Rh(110) with one Rh atom 4.0 Å below the surface replaced by Cl by BEEF-vdW on rescaled rev-vdW-DF2 geometries (remark: the same calculation in rev-vdW-DF2 missed its lab check on pure metals) → substitution energy ΔE_sub (Cl source: HCl gas minus 0.5 H2, Rh sink: solid Rh) 3.39 eV, E_seg (vs. equivalent site 5.2 Å deep, negative when this site is preferred) -0.01 eV
I in place of one Mo atom 4.6 Å below the Mo/Si-terminated tetragonal MoSi2(110) surface by BEEF-vdW on rescaled rev-vdW-DF2 geometries (remark: the same calculation in rev-vdW-DF2 missed its lab check on pure metals) → substitution energy ΔE_sub (I source: HI gas minus 0.5 H2, Mo sink: solid Mo) 8.28 eV
one Pt atom filling a single Al vacancy 4.3 Å beneath the Al/Rh-terminated (110) facet of RhAl by RPBE on rescaled rev-vdW-DF2 geometries (remark: the same calculation in rev-vdW-DF2 missed its lab check on pure metals) → reaction energy ΔE for host + Pt(s) → Pt-substituted host + Al(s) 2.59 eV
Ni in place of one Mo atom 0.6 Å below the Si-terminated Mo3Si(110) surface by BEEF-vdW on rescaled rev-vdW-DF2 geometries (remark: the same calculation in rev-vdW-DF2 missed its lab check on pure metals) → substitution energy E_sub (Ni from FM bulk Ni, Mo to bulk Mo) 0.43 eV, E_seg (vs. equivalent site 4.1 Å deep, negative when this site is preferred) -0.69 eV
B in place of one Ru atom in the top plane of the stepped Ru(10-15) surface by BEEF-vdW on rescaled rev-vdW-DF2 geometries (remark: the same calculation in rev-vdW-DF2 missed its lab check on pure metals) → substitution energy of B for Ru (B referenced to gas-phase BH3 minus 3/2 H2, Ru to solid Ru) -1.04 eV, E_seg (vs. equivalent site 3.9 Å deep, negative when this site is preferred) -2.09 eV
single Ag_Mo defect on a site 2.3 Å under the stepped (321) surface of Mo by rev-vdW-DF2 (remark: this method missed its lab check on pure metals) → reaction energy ΔE for host + Ag(s) → Ag-substituted host + Mo(s) 2.12 eV, E_seg (vs. equivalent site 4.0 Å deep, negative when this site is preferred) 0.31 eV
one Cu atom filling a single Ni vacancy 1.7 Å beneath the Ni/Si-terminated (111) facet of NiSi, axes b < a < c by RPBE on rescaled rev-vdW-DF2 geometries (remark: the same calculation in rev-vdW-DF2 missed its lab check on pure metals) → substitution energy ΔE_sub (Cu source: solid Cu, Ni sink: bulk ferromagnetic Ni) 1.10 eV, E_seg (vs. equivalent site 4.0 Å deep, negative when this site is preferred) -0.12 eV
substitutional S on one Al site 2.3 Å below the Al-terminated θ-CuAl2(001) surface, S relaxes off the site by BEEF-vdW on rescaled rev-vdW-DF2 geometries (remark: the same calculation in rev-vdW-DF2 missed its lab check on pure metals; metastable, as the impurity lies over 1 eV lower away from the site) → reaction energy for substituting S for Al, consuming H2S(g) and releasing H2(g) and Al(s) 0.69 eV, E_seg (vs. equivalent site 4.7 Å deep, negative when this site is preferred) 0.01 eV
Mo_Nb in NbSi2(10-12) (Si-terminated, site depth 4.1 Å) by rev-vdW-DF2 (remark: this method missed its lab check on pure metals) → reaction energy ΔE for host + Mo(s) → Mo-substituted host + Nb(s) 0.35 eV
Co in place of one Ir atom in the top plane of the stepped Ir(211) surface by rev-vdW-DF2 (remark: this method missed its lab check on pure metals) → substitution energy E_sub (Co from FM bulk Co, Ir to bulk Ir) -0.13 eV, E_seg (vs. equivalent site 4.6 Å deep, negative when this site is preferred) -0.36 eV
δ-Ni2Si(100) slab in which one Si atom 0.6 Å below the Ni-terminated surface is replaced by Ga, axes b < a < c by RPBE on rescaled rev-vdW-DF2 geometries (remark: the same calculation in rev-vdW-DF2 missed its lab check on pure metals; the clean slab may be magnetic) → substitution energy of Ga for Si (Ga referenced to gas-phase GaH3 minus 3/2 H2, Si to solid Si) -0.69 eV
Pd(100) with one Pd atom 1.9 Å below the surface replaced by I by rev-vdW-DF2 (remark: this method missed its lab check on pure metals) → substitution energy ΔE_sub (I source: HI gas minus 0.5 H2, Pd sink: solid Pd) -0.03 eV, E_seg (vs. equivalent site 3.9 Å deep, negative when this site is preferred) -0.13 eV
substitutional Ag at a top-layer Si site of the Si-terminated C54-TiSi2(111) surface, axes a < b < c, Ag relaxes off the site by r2SCAN+rVV10 on rescaled rev-vdW-DF2 geometries (remark: the same calculation in rev-vdW-DF2 missed its lab check on pure metals; the clean surface is partly reconstructed) → reaction energy ΔE for host + Ag(s) → Ag-substituted host + Si(s) 0.89 eV, E_seg (vs. equivalent site 4.4 Å deep, negative when this site is preferred) -1.15 eV
Si-terminated tetragonal WSi2(112) with one W atom 3.1 Å below the surface replaced by Ti by rev-vdW-DF2 (remark: this method missed its lab check on pure metals) → reaction energy ΔE for host + Ti(s) → Ti-substituted host + W(s) -0.37 eV, E_seg (vs. equivalent site 5.1 Å deep, negative when this site is preferred) -0.01 eV
substitutional Zr at a top-layer Si site of the Si-terminated CoSi2(111) surface by RPBE on rescaled rev-vdW-DF2 geometries (remark: the same calculation in rev-vdW-DF2 missed its lab check on pure metals; the thin clean slab is slightly more stable with its upper planes slid) → reaction energy ΔE for host + Zr(s) → Zr-substituted host + Si(s) 0.04 eV, E_seg (vs. equivalent site 6.1 Å deep, negative when this site is preferred) -0.45 eV
single Mo-for-Ir substitution 4.4 Å under the mixed Al–Ir termination of IrAl(110) by rev-vdW-DF2 (remark: this method missed its lab check on pure metals) → reaction energy ΔE for host + Mo(s) → Mo-substituted host + Ir(s) 2.16 eV
single Ge-for-Al substitution in the surface plane of CoAl(110) with mixed Al/Co termination by rev-vdW-DF2 (remark: this method missed its lab check on pure metals) → reaction energy ΔE for host + Ge(s) → Ge-substituted host + Al(s) -0.08 eV, E_seg (vs. equivalent site 4.1 Å deep, negative when this site is preferred) -0.90 eV
single Ta-for-Al substitution in the surface plane of NiAl(110) with mixed Al/Ni termination by r2SCAN+rVV10 on rescaled rev-vdW-DF2 geometries (remark: the same calculation in rev-vdW-DF2 missed its lab check on pure metals) → reaction energy ΔE for host + Ta(s) → Ta-substituted host + Al(s) 1.48 eV, E_seg (vs. equivalent site 4.2 Å deep, negative when this site is preferred) 0.01 eV
Zn_Ir in IrSi(011) (Si-terminated, site depth 0.8 Å), axes b < a < c by BEEF-vdW on rescaled rev-vdW-DF2 geometries (remark: the same calculation in rev-vdW-DF2 missed its lab check on pure metals) → reaction energy ΔE for host + Zn(s) → Zn-substituted host + Ir(s) 0.68 eV
one N dopant at a first-layer Cu lattice site of the Cu(110) slab, N relaxes off the site by BEEF-vdW on rescaled rev-vdW-DF2 geometries (remark: the same calculation in rev-vdW-DF2 missed its lab check on pure metals) → substitution energy of N for Cu (N referenced to gas-phase NH3 minus 3/2 H2, Cu to solid Cu) 2.50 eV, E_seg (vs. equivalent site 3.7 Å deep, negative when this site is preferred) -1.10 eV
Sb_Pt in PtSi(011) (Si-terminated, site depth 1.0 Å), axes b < a < c, Sb relaxes off the site by rev-vdW-DF2 (remark: this method missed its lab check on pure metals) → substitution energy of Sb for Pt (Sb referenced to gas-phase SbH3 minus 3/2 H2, Pt to solid Pt) -0.29 eV
Al replacing one Rh atom at a depth of 0.5 Å in Si-terminated RhSi(011) (MnP structure), axes b < a < c by r2SCAN+rVV10 on rescaled rev-vdW-DF2 geometries (remark: the same calculation in rev-vdW-DF2 missed its lab check on pure metals) → reaction energy ΔE for host + Al(s) → Al-substituted host + Rh(s) 1.56 eV, E_seg (vs. equivalent site 3.3 Å deep, negative when this site is preferred) 0.01 eV
one Pt atom replacing one Al atom 4.0 Å under the Al-terminated (110) face of Al3Ti, Pt relaxes off the site by r2SCAN+rVV10 on rescaled rev-vdW-DF2 geometries (remark: the same calculation in rev-vdW-DF2 missed its lab check on pure metals) → reaction energy ΔE for host + Pt(s) → Pt-substituted host + Al(s) -0.03 eV
Al-terminated γ-TiAl(110) surface with one topmost-layer Al atom replaced by Ni, indices of the four-atom cell by RPBE on rescaled rev-vdW-DF2 geometries (remark: the same calculation in rev-vdW-DF2 missed its lab check on pure metals) → substitution energy E_sub (Ni from FM bulk Ni, Al to bulk Al) 0.25 eV, E_seg (vs. equivalent site 5.5 Å deep, negative when this site is preferred) -0.08 eV